Relaxed structures from a DFT study of Si(OEt)4 adsorbed on bare Al(111)

They can include metastable forms and reference structures, such as a clean host or a free molecule. Learned potentials proposed many of the starting structures, and made any amorphous part.

A slab (Al64C8H20O4Si), relaxed in r2SCAN+rVV10 with the first 32 atoms held:
97
Lattice="11.281 0 0 -5.6405 9.7697 0 0 0 31" pbc="T T F"
Al 0 1.628 5
Al 2.82 1.628 5
Al 5.641 1.628 5
Al 8.461 1.628 5
Al -1.41 4.071 5
Al 1.41 4.071 5
Al 4.23 4.071 5
Al 7.051 4.071 5
Al -2.82 6.513 5
Al 0 6.513 5
Al 2.82 6.513 5
Al 5.641 6.513 5
Al -4.23 8.956 5
Al -1.41 8.956 5
Al 1.41 8.956 5
Al 4.23 8.956 5
Al 1.41 0.814 7.303
Al 4.23 0.814 7.303
Al 7.051 0.814 7.303
Al 9.871 0.814 7.303
Al 0 3.257 7.303
Al 2.82 3.257 7.303
Al 5.641 3.257 7.303
Al 8.461 3.257 7.303
Al -1.41 5.699 7.303
Al 1.41 5.699 7.303
Al 4.23 5.699 7.303
Al 7.051 5.699 7.303
Al -2.82 8.141 7.303
Al 0 8.141 7.303
Al 2.82 8.141 7.303
Al 5.641 8.141 7.303
Al -0.012 0.019 9.601
Al 2.827 0.005 9.615
Al -1.415 2.45 9.621
Al 1.399 2.45 9.624
Al 4.214 2.456 9.615
Al 7.034 2.455 9.613
Al -0.008 4.884 9.618
Al 2.805 4.887 9.626
Al 5.623 4.894 9.63
Al 8.449 4.887 9.621
Al 1.407 7.347 9.622
Al 4.222 7.329 9.613
Al 7.029 7.333 9.609
Al -1.424 7.351 9.617
Al -0.011 9.754 9.642
Al 2.79 9.768 9.612
Al 2.807 1.643 11.92
Al 5.623 1.642 11.906
Al 8.441 1.641 11.902
Al -2.844 6.514 11.909
Al -0.018 6.512 11.89
Al 2.809 6.508 11.92
Al -4.253 8.97 11.885
Al 4.219 8.97 11.884
Al -0.014 1.637 11.952
Al -1.424 4.071 11.958
Al 1.396 4.07 11.965
Al 4.213 4.083 11.968
Al 7.03 4.083 11.963
Al 5.622 6.525 11.961
Al -1.427 8.957 12.14
Al 1.395 8.957 12.148
H -3.279 8.209 14.4
H 3.238 8.182 14.416
O -1.353 8.906 14.415
O 1.32 8.903 14.412
H 2.275 0.918 14.837
H 8.99 0.904 14.788
H 6.501 1.918 15.138
H -0.85 6.233 15.088
C -2.624 8.688 15.131
C 2.588 8.688 15.134
H 4.737 1.941 15.188
H 0.901 6.137 15.283
Si -0.016 8.934 15.395
C 2.423 0.203 15.649
C 8.838 0.21 15.617
C 5.636 1.799 15.8
C -0.038 6.316 15.822
H -2.434 7.976 15.938
H 2.389 8.002 15.96
H -4.197 9.753 16.081
H 4.176 9.761 16.05
O 5.632 0.465 16.349
H 3.046 0.653 16.422
H 8.222 0.684 16.381
O -0.02 7.648 16.375
H 5.683 3.808 16.524
H -0.231 4.308 16.523
C 5.682 2.795 16.93
C -0.221 5.318 16.936
H 6.583 2.659 17.529
H -1.164 5.491 17.457
H 4.814 2.681 17.581
H 0.593 5.393 17.659

A slab (Al64C8H20O4Si), relaxed in r2SCAN+rVV10 with the first 32 atoms held:
97
Lattice="11.281 0 0 -5.6405 9.7697 0 0 0 31" pbc="T T F"
Al 0 1.628 5
Al 2.82 1.628 5
Al 5.641 1.628 5
Al 8.461 1.628 5
Al -1.41 4.071 5
Al 1.41 4.071 5
Al 4.23 4.071 5
Al 7.051 4.071 5
Al -2.82 6.513 5
Al 0 6.513 5
Al 2.82 6.513 5
Al 5.641 6.513 5
Al -4.23 8.956 5
Al -1.41 8.956 5
Al 1.41 8.956 5
Al 4.23 8.956 5
Al 1.41 0.814 7.303
Al 4.23 0.814 7.303
Al 7.051 0.814 7.303
Al 9.871 0.814 7.303
Al 0 3.257 7.303
Al 2.82 3.257 7.303
Al 5.641 3.257 7.303
Al 8.461 3.257 7.303
Al -1.41 5.699 7.303
Al 1.41 5.699 7.303
Al 4.23 5.699 7.303
Al 7.051 5.699 7.303
Al -2.82 8.141 7.303
Al 0 8.141 7.303
Al 2.82 8.141 7.303
Al 5.641 8.141 7.303
Al 2.804 0.01 9.622
Al 5.622 0.015 9.612
Al 8.456 0.003 9.606
Al 11.271 0.005 9.625
Al 1.405 2.448 9.625
Al -1.416 2.458 9.61
Al 4.215 2.451 9.631
Al 7.029 2.452 9.612
Al -0.013 4.895 9.622
Al 2.814 4.886 9.623
Al 5.623 4.896 9.626
Al 8.449 4.889 9.612
Al -1.417 7.335 9.614
Al 1.393 7.324 9.609
Al 4.223 7.334 9.625
Al 7.033 7.337 9.617
Al -0.01 1.638 11.934
Al 8.44 1.641 11.9
Al 1.4 4.078 11.947
Al 7.027 4.085 11.93
Al -2.843 6.529 11.91
Al 2.806 6.519 11.923
Al -4.253 8.969 11.949
Al -1.432 8.972 11.929
Al 1.394 8.969 11.899
Al 2.804 1.637 11.968
Al 5.619 1.641 11.958
Al -1.428 4.09 11.993
Al 4.216 4.08 11.971
Al -0.021 6.525 12.016
Al 5.617 6.528 11.965
Al 4.215 8.968 11.958
H 9.79 2.159 14.566
O -0.167 6.501 14.743
H 0.238 8.503 14.655
O -1.3 4.177 14.761
H -3.447 6.123 14.844
H 2.42 7.285 14.788
H 7.502 3.126 14.914
H -2.568 8.436 15.171
C -1.679 2.909 15.34
H -4.323 8.405 15.35
C 0.386 7.684 15.367
Si -0.906 5.425 15.737
C 1.849 7.503 15.693
C 8.151 2.891 15.761
C -3.385 8.06 15.792
C -3.369 6.552 15.852
H 7.886 1.894 16.122
H 2.247 8.424 16.127
H -1.014 2.693 16.182
H -0.195 7.926 16.265
H 7.062 6.176 16.43
H 1.995 6.686 16.399
O -2.183 6.077 16.503
H 7.956 3.611 16.558
H -3.292 8.487 16.793
O 0.096 4.931 16.91
C -0.044 5.146 18.314
H -0.566 6.09 18.497
H -1.802 3.933 18.577
H 0.968 5.231 18.717
H -0.272 3.055 18.776
C -0.784 4 18.966
H -0.84 4.15 20.046

A slab (Al64C8H20O4Si), relaxed in r2SCAN+rVV10 with the first 32 atoms held:
97
Lattice="11.281 0 0 -5.6405 9.7697 0 0 0 31" pbc="T T F"
Al 0 1.628 5
Al 2.82 1.628 5
Al 5.641 1.628 5
Al 8.461 1.628 5
Al -1.41 4.071 5
Al 1.41 4.071 5
Al 4.23 4.071 5
Al 7.051 4.071 5
Al -2.82 6.513 5
Al 0 6.513 5
Al 2.82 6.513 5
Al 5.641 6.513 5
Al -4.23 8.956 5
Al -1.41 8.956 5
Al 1.41 8.956 5
Al 4.23 8.956 5
Al 1.41 0.814 7.303
Al 4.23 0.814 7.303
Al 7.051 0.814 7.303
Al 9.871 0.814 7.303
Al 0 3.257 7.303
Al 2.82 3.257 7.303
Al 5.641 3.257 7.303
Al 8.461 3.257 7.303
Al -1.41 5.699 7.303
Al 1.41 5.699 7.303
Al 4.23 5.699 7.303
Al 7.051 5.699 7.303
Al -2.82 8.141 7.303
Al 0 8.141 7.303
Al 2.82 8.141 7.303
Al 5.641 8.141 7.303
Al -0.006 0.009 9.623
Al 2.803 0.008 9.609
Al 5.629 0.007 9.606
Al 1.397 2.449 9.626
Al 9.869 2.444 9.609
Al 4.21 2.455 9.621
Al 7.032 2.457 9.609
Al -0.002 4.91 9.623
Al 2.813 4.889 9.632
Al 5.62 4.895 9.629
Al 8.437 4.895 9.604
Al -1.409 7.325 9.619
Al 1.387 7.324 9.637
Al 4.219 7.327 9.622
Al 7.03 7.34 9.617
Al 2.807 9.766 9.603
Al 2.798 1.641 11.94
Al 5.619 1.647 11.922
Al 8.444 1.642 11.904
Al -1.435 4.082 11.882
Al 1.398 4.079 11.941
Al 7.024 4.084 11.948
Al -2.853 6.526 11.903
Al -4.254 8.969 11.945
Al -1.433 8.968 11.908
Al 4.222 8.962 11.917
Al -0.015 1.639 11.969
Al 4.215 4.078 11.97
Al 2.808 6.518 11.95
Al 5.621 6.522 11.965
Al 1.388 8.97 11.969
Al -0.03 6.522 12.187
O -0.054 6.611 14.443
H -0.078 4.569 14.506
O 1.334 8.882 14.626
H 3.327 9.297 14.589
H -2.441 5.326 14.739
H 4.486 1.061 14.857
H 2.078 0.402 14.97
H 7.693 1.632 15.08
C -0.336 5.384 15.186
O -1.317 8.795 15.16
Si 0.108 8.037 15.274
C 2.52 9.317 15.327
C 4.12 0.37 15.626
C -1.782 5.309 15.609
C 2.649 0.582 15.883
C 7.972 0.939 15.878
H 0.347 5.348 16.038
H -1.953 4.373 16.147
H 2.755 8.599 16.115
H 2.471 1.612 16.201
H 8.907 1.287 16.323
H -2.059 6.139 16.262
H 4.706 0.54 16.538
H 7.196 0.957 16.646
H -3.354 9.674 16.658
O 0.505 7.742 16.822
H -1.371 8.011 17.666
C -0.374 7.651 17.942
H -0.467 6.596 18.219
H 0.257 9.512 18.824
C 0.187 8.456 19.091
H 1.185 8.102 19.353
H -0.456 8.364 19.968

A slab (Al64C8H20O4Si), relaxed in r2SCAN+rVV10 with the first 32 atoms held:
97
Lattice="11.281 0 0 -5.6405 9.7697 0 0 0 31" pbc="T T F"
Al 0 1.628 5
Al 2.82 1.628 5
Al 5.641 1.628 5
Al 8.461 1.628 5
Al -1.41 4.071 5
Al 1.41 4.071 5
Al 4.23 4.071 5
Al 7.051 4.071 5
Al -2.82 6.513 5
Al 0 6.513 5
Al 2.82 6.513 5
Al 5.641 6.513 5
Al -4.23 8.956 5
Al -1.41 8.956 5
Al 1.41 8.956 5
Al 4.23 8.956 5
Al 1.41 0.814 7.303
Al 4.23 0.814 7.303
Al 7.051 0.814 7.303
Al 9.871 0.814 7.303
Al 0 3.257 7.303
Al 2.82 3.257 7.303
Al 5.641 3.257 7.303
Al 8.461 3.257 7.303
Al -1.41 5.699 7.303
Al 1.41 5.699 7.303
Al 4.23 5.699 7.303
Al 7.051 5.699 7.303
Al -2.82 8.141 7.303
Al 0 8.141 7.303
Al 2.82 8.141 7.303
Al 5.641 8.141 7.303
Al 2.803 0.005 9.623
Al 5.623 0.013 9.616
Al 8.453 0.004 9.611
Al 11.27 0.001 9.624
Al 1.402 2.448 9.612
Al 4.22 2.451 9.625
Al 7.029 2.451 9.616
Al 9.857 2.456 9.609
Al -0.016 4.888 9.61
Al 2.812 4.891 9.617
Al 5.626 4.898 9.625
Al 8.448 4.893 9.618
Al -1.427 7.337 9.613
Al 1.4 7.332 9.606
Al 4.223 7.333 9.629
Al 7.035 7.335 9.632
Al -0.022 1.635 11.918
Al 2.807 1.635 11.937
Al 8.435 1.637 11.913
Al 1.395 4.08 11.944
Al 7.025 4.082 11.929
Al -2.84 6.526 11.945
Al -0.013 6.523 11.933
Al 2.807 6.523 11.943
Al -1.428 8.971 11.937
Al 1.394 8.967 11.916
Al 5.621 1.639 11.965
Al -1.434 4.078 11.992
Al 4.215 4.082 11.956
Al 5.624 6.526 11.972
Al -4.245 8.967 11.973
Al 4.216 8.965 11.957
H 1.173 2.054 14.645
H 7.815 3.82 14.725
H -1.398 7.742 14.726
O -1.461 4.154 14.804
H 9.009 1.631 15.049
H 3.529 2.802 15.042
O 0.1 6.364 15.039
H 0.803 8.911 14.97
O 1.207 4.063 15.102
C 1.432 2.701 15.492
C 8.62 3.708 15.458
Si -0.162 4.833 15.518
C -0.688 7.464 15.515
C 0.221 8.623 15.848
C 8.746 2.268 15.898
C 2.881 2.524 15.876
H 3.075 1.479 16.128
H -0.369 9.487 16.163
H 7.795 1.917 16.305
H 0.773 2.433 16.326
H 8.404 4.363 16.306
H -1.27 7.158 16.393
H 0.914 8.357 16.649
H 9.512 2.163 16.668
H 3.136 3.148 16.735
O -0.453 4.744 17.122
H 1.446 5.459 17.59
C 0.494 5.225 18.08
H 0.103 6.155 18.505
H 1.114 3.271 18.74
C 0.694 4.187 19.16
H -0.258 3.943 19.634
H 1.378 4.56 19.924

The free adsorbate (C8H20O4Si), relaxed in r2SCAN+rVV10:
33
C8H20O4Si
Si -0.013 -0.197 -0.36
C 0.257 3.343 1.353
C -0.021 2.422 0.189
O -0.028 1.074 0.658
H 1.231 3.124 1.792
H -0.502 3.219 2.126
H 0.251 4.384 1.023
H 0.741 2.543 -0.59
H -0.992 2.654 -0.263
C 3.284 0.926 -0.534
C 2.612 -0.394 -0.848
O 1.285 -0.206 -1.339
H 3.279 1.573 -1.412
H 2.771 1.436 0.282
H 4.321 0.759 -0.234
H 3.161 -0.927 -1.629
H 2.598 -1.033 0.044
C -0.217 -3.77 1.291
C 0.002 -2.81 0.147
O -0.039 -1.474 0.649
H 0.554 -3.638 2.051
H -1.188 -3.596 1.756
H -0.182 -4.801 0.934
H 0.972 -2.992 -0.331
H -0.769 -2.944 -0.623
C -3.303 0.789 -0.505
C -2.609 -0.464 -0.996
O -1.265 -0.206 -1.398
H -3.274 1.565 -1.272
H -4.348 0.574 -0.273
H -2.823 1.17 0.398
H -2.625 -1.235 -0.215
H -3.121 -0.868 -1.872

A slab (Al64C8H20O4Si), relaxed in rev-vdW-DF2 with the first 32 atoms held:
97
Lattice="11.4311 0 0 -5.7155 9.8996 0 0 0 31.4123" pbc="T T F"
Al 0 1.65 5.066
Al 2.857 1.65 5.066
Al 5.716 1.65 5.066
Al 8.573 1.65 5.066
Al -1.429 4.125 5.066
Al 1.429 4.125 5.066
Al 4.286 4.125 5.066
Al 7.145 4.125 5.066
Al -2.857 6.6 5.066
Al 0 6.6 5.066
Al 2.857 6.6 5.066
Al 5.716 6.6 5.066
Al -4.286 9.075 5.066
Al -1.429 9.075 5.066
Al 1.429 9.075 5.066
Al 4.286 9.075 5.066
Al 1.429 0.825 7.4
Al 4.286 0.825 7.4
Al 7.145 0.825 7.4
Al 10.002 0.825 7.4
Al 0 3.3 7.4
Al 2.858 3.3 7.4
Al 5.716 3.3 7.4
Al 8.573 3.3 7.4
Al -1.429 5.775 7.4
Al 1.429 5.775 7.4
Al 4.286 5.775 7.4
Al 7.145 5.775 7.4
Al -2.857 8.249 7.4
Al 0 8.249 7.4
Al 2.858 8.249 7.4
Al 5.716 8.249 7.4
Al 0.011 0.013 9.728
Al 4.291 2.483 9.746
Al 7.151 2.483 9.745
Al -1.419 7.439 9.748
Al 4.301 7.413 9.746
Al 7.146 7.419 9.743
Al -2.829 9.897 9.735
Al 2.846 9.888 9.735
Al -1.412 2.478 9.755
Al 1.437 2.478 9.759
Al -2.849 4.944 9.758
Al 0.013 4.939 9.755
Al 2.864 4.943 9.763
Al 5.719 4.952 9.768
Al 1.449 7.434 9.753
Al 0.01 9.873 9.757
Al -4.262 9.074 12.046
Al 4.313 9.073 12.043
Al 0.028 1.639 12.129
Al 2.889 1.643 12.083
Al 5.738 1.644 12.065
Al 8.589 1.646 12.066
Al -1.404 4.109 12.146
Al 7.163 4.125 12.146
Al -2.839 6.587 12.085
Al 0.021 6.582 12.067
Al 2.881 6.579 12.1
Al 5.735 6.599 12.146
Al 1.455 4.105 12.151
Al 4.309 4.122 12.151
Al -1.39 9.062 12.296
Al 1.451 9.06 12.312
H -3.236 8.333 14.588
H 3.307 8.307 14.588
O -1.303 9.035 14.639
O 1.381 9.032 14.631
H 9.141 0.917 14.944
H 2.382 0.934 14.985
H 6.644 1.928 15.302
C -2.591 8.828 15.332
C 2.669 8.822 15.325
H 4.869 1.982 15.388
H 0.912 6.311 15.44
H -0.865 6.313 15.463
Si 0.04 9.079 15.628
C 2.512 0.224 15.817
C 9.012 0.219 15.787
C 5.784 1.836 15.989
C 0.032 6.452 16.095
H 1.514 0.008 16.231
H 10.012 0.001 16.193
H -2.423 8.124 16.162
H 2.494 8.134 16.167
O 5.768 0.507 16.568
H 3.118 0.692 16.605
H 8.417 0.702 16.574
O 0.04 7.797 16.634
H 5.877 3.871 16.665
H 0.038 4.436 16.835
C 5.87 2.86 17.099
C 0.045 5.461 17.237
H 6.79 2.724 17.686
H 5.01 2.774 17.777
H -0.838 5.592 17.878
H 0.946 5.588 17.854

A slab (Al64C8H20O4Si), relaxed in vdW-DF2 with the first 32 atoms held:
97
Lattice="11.5698 0 0 -5.7849 10.0198 0 0 0 31.7936" pbc="T T F"
Al 0 1.67 5.128
Al 2.892 1.67 5.128
Al 5.785 1.67 5.128
Al 8.678 1.67 5.128
Al -1.446 4.175 5.128
Al 1.446 4.175 5.128
Al 4.338 4.175 5.128
Al 7.231 4.175 5.128
Al -2.892 6.68 5.128
Al 0 6.68 5.128
Al 2.892 6.68 5.128
Al 5.785 6.68 5.128
Al -4.338 9.185 5.128
Al -1.446 9.185 5.128
Al 1.446 9.185 5.128
Al 4.338 9.185 5.128
Al 1.446 0.835 7.49
Al 4.338 0.835 7.49
Al 7.231 0.835 7.49
Al 10.124 0.835 7.49
Al 0 3.34 7.49
Al 2.892 3.34 7.49
Al 5.785 3.34 7.49
Al 8.678 3.34 7.49
Al -1.446 5.845 7.49
Al 1.446 5.845 7.49
Al 4.338 5.845 7.49
Al 7.231 5.845 7.49
Al -2.892 8.349 7.49
Al 0 8.349 7.49
Al 2.892 8.349 7.49
Al 5.785 8.349 7.49
Al -1.422 7.5 9.849
Al -2.865 10.014 9.847
Al 0.022 10.007 9.84
Al 2.911 10.005 9.843
Al 0.024 -0.001 9.858
Al -1.418 2.503 9.875
Al 1.468 2.503 9.889
Al 4.356 2.508 9.877
Al 7.248 2.509 9.866
Al -2.872 4.994 9.878
Al 0.027 4.99 9.884
Al 2.916 4.994 9.895
Al 5.802 5.001 9.895
Al -4.323 7.495 9.861
Al 1.477 7.495 9.857
Al 4.367 7.49 9.871
Al 5.822 1.658 12.248
Al 8.709 1.654 12.229
Al -2.855 6.657 12.245
Al -4.3 9.166 12.218
Al 4.379 9.165 12.226
Al 0.041 1.648 12.3
Al 2.936 1.651 12.268
Al -1.409 4.153 12.309
Al 1.486 4.152 12.333
Al 4.375 4.162 12.332
Al 7.266 4.163 12.31
Al 0.037 6.653 12.256
Al 2.929 6.657 12.287
Al 5.822 6.665 12.315
Al -1.395 9.162 12.267
Al 1.475 9.162 12.27
H -3.158 8.3 15.032
H 3.291 8.57 15.096
O -1.279 9.085 15.315
O 1.346 9.193 15.326
H 2.383 0.772 15.424
H 9.079 1.075 15.36
C -2.627 8.806 15.841
H 6.436 1.94 15.89
H -0.307 6.457 15.916
C 2.708 9.068 15.874
C 9.103 0.406 16.223
C 2.422 0.062 16.254
H 4.711 2.026 16.279
Si 0.027 9.189 16.335
H 10.15 0.268 16.515
H -4.391 9.832 16.536
C 5.707 1.862 16.705
H -2.547 8.112 16.683
H 1.219 6.286 16.798
H 2.684 8.415 16.751
C 0.159 6.54 16.905
H 2.906 0.54 17.108
H 8.574 0.877 17.053
O 5.759 0.516 17.281
H 5.951 3.892 17.386
O 0.067 7.922 17.387
H -0.435 4.577 17.566
C 6.006 2.881 17.798
C -0.526 5.613 17.902
H -1.587 5.856 17.99
H 7.006 2.726 18.208
H 5.283 2.795 18.611
H -0.067 5.702 18.888
